Computed values

At the PBEsol on HSE06 geometries level, a substitutional Zn impurity neighboring interstitial Cr (Zn(Si)–Cr(i)) in diamond cubic Si (charge +1, spin 3/2, about C3v symmetry, nucleus: Si with 3 Si at 2.36 Å, 1 Zn at 2.55 Å and 1 Cr at 2.61 Å, 2.61 Å from the atom with the most spin, mean of 3 alike) (remark: may be spin-contaminated) shows a local spin population from Voronoi analysis of -0.008 electrons.
According to ωB97M-V//ωB97X-D3(BJ), gaseous SbH2(OSiMe3) (name: dihydrido(trimethylsiloxo)antimony) has a Sb 5p component of the MO hosting the attached electron after geometry relaxation of the anion of 74 %, an O 2p component of the MO hosting the attached electron after geometry relaxation of the anion of 12 %, a H 1s component of the MO hosting the attached electron after geometry relaxation of the anion of 6 % and an rms radius of the anion orbital holding the extra electron after geometry relaxation of 2.0 angstrom.
At the HSE06 ΔSCF on r²SCAN geometries level, an In atom (with a share of the trapped electrons; neighbours O at 2.10, 2.16, 2.17, 2.23 and 2.36 Å; nearest metal In at 3.21 Å; 2.29 Å from the defect) at an O vacancy (charge 0; the missing O was bonded to 4 In; nearest metals In at 1.7 Å, In at 2.3 Å, In at 2.6 Å, In at 2.7 Å and Ga at 2.9 Å) in amorphous InGaO_x (In/Ga = 3/1) (remark: not checked against measurements; a learned potential made the glass; it may ionize in a larger cell) shows an In 3d BE shift vs. mean In BE of the defect-free film of -0.33 eV.
At the HSE06 level, an As-on-Si substitution neighboring a S-on-O substitution (As(Si)–S(O)) in quartz (SiO2) (No. 154) (charge 0, spin 1/2, about C1 symmetry, nucleus: O with 1 Si at 1.63 Å and 1 As at 1.79 Å, 4.02 Å from the atom with the most spin) shows an a_iso(¹⁷O) of -96.3 MHz, an anisotropic ¹⁷O hyperfine coupling constant b (A∥ = a + 2b) of -31.6 MHz, a ¹⁷O NQCC of -6.29 MHz, an EFG asymmetry parameter η of 0.66, a local spin population from Voronoi analysis of 0.179 electrons and a net s-electron spin within the atom's projector augmented-wave sphere of 0.012 electrons.
According to harmonic transition-state theory on r²SCAN+rVV10//rev-vdW-DF2, the reaction Ir(MeCp)(chd)* → Ir(cyclo[CH2CHCHCHCHCH])(MeCp)* + H* on Ir(211) precovered with 7.7 O per nm² (1.82 nm² cell, chd: 1,3-cyclohexadiene) (remark: the same calculation in rev-vdW-DF2 missed its lab check on clean surfaces' barriers; an adsorbate's ring lies on the surface, and has nearly left its metal; an adsorbed state may be short-lived; the barrier may be far too high, as the path may not begin at the reactant's lowest pose; may be too fast, as any rise to the separated fragments isn't counted) has a log10(k_1/s⁻¹), forward step, T = 200 °C of 5.3, a log10(k_1/s⁻¹), forward step, T = 300 °C of 6.4 and a log10(k_1/s⁻¹), forward step, T = 400 °C of 7.2.
At the HSE06 on r²SCAN geometries level, a Ga atom (bonded to 4 O; 3.89 Å from the defect) at an O vacancy with one H 2.6 Å away (charge -1; as H on metal; the missing O was bonded to 4 Ga; the metals nearest to the vacant site are Ga at 1.5 Å, Ga at 1.8 Å, Ga at 2.3 Å, Ga at 2.3 Å and Ga at 3.3 Å) in amorphous Ga2O3 (remark: such values missed their lab check; a learned potential made the glass; metals trap two of the electrons) shows a NQCC C_Q for Ga-71 of 14.1 MHz.
According to r²SCAN molecular dynamics, the recoil ejection of Cl from the surface of initially bare cubic TaN(100), then modified (added Cl: 5.2 per nm²) (kick along the outward normal to the Cl atom, which has 1 Cl-Ta bond to the surface and is outermost, 0.77 nm² cell at 0 K, one trajectory after a recoil of 4.47 eV) has a Cl kinetic energy perpendicular to the surface at 10.61 fs of 3.62 eV, a Cl kinetic energy perpendicular to the surface at 23.85 fs of 2.38 eV, a Cl kinetic energy perpendicular to the surface at 40.07 fs of 1.51 eV, a Cl kinetic energy perpendicular to the surface at 59.72 fs of 1.02 eV and a Cl kinetic energy perpendicular to the surface at 82.17 fs of 0.79 eV.
At the rev-vdW-DF2 level, the band of the symmetric Mo-C stretch of CH2 bonded to three Mo (mixed with the rock of CH2 bonded to three Mo; 2 modes per cell) at the reacting site after the step Me* → CH2* + H* (earlier: Me is adsorbed alone) on bare Mo(110) (1.1 nm² cell) (remark: such values missed their lab check in r2SCAN+rVV10; the product may have lower forms) shows a harmonic freq. (intensity-weighted avg.) of 510 cm⁻¹.
At the DD-PBE0 on HSE06 geometries level, an Al-on-B substitution neighboring a Be-on-B substitution (Al(B)–Be(B)) in h-BN (No. 194) (at the measured lattice, charge 0, spin 1/2, about C1 symmetry, nucleus: Al with 4 N at 1.75 to 2.03 Å, part of the defect, 1.79 Å from the atom with the most spin) (remark: the isotropic part lacks core polarization) shows an isotropic hyperfine parameter a for ²⁷Al of -35.5 MHz and a ²⁷Al anisotropic hyperfine constant b (A∥ = a + 2b) of 4.94 MHz.
At the HSE06 level, a substitutional Si impurity neighboring a monovacancy (Si(C)–V(C)) in cubic C (No. 227) (net spin 1 μB at charge +1 and 2 μB at charge 0) (remark: such values missed their lab check) shows a reorganization energy in charge state +1, from the optimized geometry of charge state 0 of 0.07 eV, a Huang–Rhys factor in charge state +1, starting from the geometry of charge state 0 of 1.4, an effective vibrational energy ħΩ of the charge +1 state along the +1/0 configuration coordinate of 51 meV, a reorganization energy in charge state 0, from the optimized geometry of charge state +1 of 0.08 eV, a Huang–Rhys factor in charge state 0, starting from the geometry of charge state +1 of 1.4 and an effective vibrational energy ħΩ of the charge 0 state along the +1/0 configuration coordinate of 59 meV.
At the RPBE on r²SCAN geometries level, substitutional Nb on the Ti site in amorphous Ru50Ti50 (mean over sites) (remark: the same calculation in r2SCAN missed its lab check; a learned potential made the glass; only 1 site gave a value; sites were chosen for an easy hop of the host's atom) shows a difference in vacancy-mediated diffusion activation energy from Ti self-diffusion, taken as barrier difference less vacancy binding energy of 0.17 eV.
At the harmonic transition-state theory on r²SCAN+rVV10//rev-vdW-DF2 level, the reaction Ni(CH2CHCH2)(Cp)* → Ni(CH2CHCH)(Cp)* + H* on Si-terminated NiSi2(111) precovered with 5.2 CH2CHCH2 per nm² (1.15 nm² cell) (remark: the same calculation in rev-vdW-DF2 missed its lab check on clean surfaces' barriers; the surface itself rearranges; the layer rearranges into a lower form than its reference; the layer has a lower arrangement that the search missed; counts from the reactant's rearranged layer; the top may be too high, as its layer is in a higher form than the reactant's; the search may have missed a lower arrangement of the layer; may be too fast, as any rise to the separated fragments isn't counted) shows a log10(k_1/s⁻¹), forward step, T = 200 °C of -5.2, a log10(k_1/s⁻¹), forward step, T = 300 °C of -2.1 and a log10(k_1/s⁻¹), forward step, T = 400 °C of 0.0.
According to r²SCAN+rVV10, one F atom on free-standing monolayer 1H-MoS2 with two S vacancies, one in each face and as close as they can be (at the transition state for passing through) (remark: bonds of the sheet break open) has a perpendicular distance to the sheet mid-plane of 0.00 angstrom, a Bader charge q on the F atom of -0.78 e, an atomic magnetic moment of F, integrated over the PAW sphere of 0.02 μB, a d_min(guest F–sheet Mo) of 2.09 angstrom, a maximum atomic displacement Δr_max within the membrane of 0.46 angstrom and an energy cost of deforming the sheet of 2.43 eV.
According to r²SCAN, a Ga atom (bonded to 4 O; 3.47 Å from the defect) at interstitial H (charge +1; as a hydroxyl; nearest metals Ga at 2.4 Å, Zn at 2.5 Å, Ga at 2.6 Å, Ga at 3.0 Å and Ga at 3.1 Å) in amorphous GaZnO_x (Ga/Zn = 2/1) (remark: not checked against measurements; a learned potential made the glass; without the cell's charged background, about 0.2 eV higher per unit of positive charge; with the core hole its sign may differ) has an initial-state Ga 1s core-level binding energy shift relative to the Ga average in the defect-free film of 0.01 eV and an initial-state ΔBE(Ga 1s) vs. the same atom without the defect of 0.07 eV.
At the PBEsol on r²SCAN+rVV10 geometries level, the Pt(111)/Pca2_1-Hf0.5Zr0.5O2(111)/Pt(111) junction in short circuit (6 cation planes thick, ordered alloy, fcc Pt strained to fit the film, abrupt single-domain model, polarization counted from cubic fluorite, with 1/2 O removed for each outermost cation at its top interface, polarized toward the top interface) (remark: not checked against measurements; an electrode reconstructed; an electrode reconstructed in the reference capacitor; includes any change in the interface's reconstruction) shows a relative formation energy ΔE_f (stoichiometric interface as zero, O2 reservoir at 0 K, uncorrected) of 2.43 eV per O removed.
According to HISS, an N vacancy with added O near the interface of HfO2 on GaN(0001) (1.5 Å into the GaN from interface 1, the Ga face, (0001), of GaN against HfO2) (remark: one site in one model; the defect moves or rebonds away from this site; includes a wider rearrangement of the stack; not checked against measurements) has a binding energy E_b referenced to an isolated O atom, positive for a bound state, with the defect charge unchanged at +1 of 6.12 eV, an O BE w.r.t. isolated atom (Fermi level at GaN VB maximum, positive = bound) of 2.17 eV and an oxygen binding energy referenced to the isolated atom (Fermi energy at the center of the GaN bandgap, positive if favorable) of 6.12 eV.